Computed values

LDA on r2SCAN+rVV10 geometries predicts that a slab model of the monoclinic ZrO₂ (100) surface (P21/c, free-standing, 4 cation layers) (nothing adsorbed on either face) (remark: not checked against measurements) has a surface formation energy (mean of both faces) of 1.81 J m⁻², a ΔE vs. bulk monoclinic (P21/c) of 782.6 meV per cation and an abs(E_vac(top face) − E_vac(bottom face)) of 0.02 eV.
r2SCAN+rVV10//rev-vdW-DF2 predicts that the surface reaction CH₂CH_ads → CH₂C_ads + H_ads on NiSi(111), Ni/Si termination (remark: not checked against measurements) has a ΔrE for separately adsorbed species of 0.36 eV.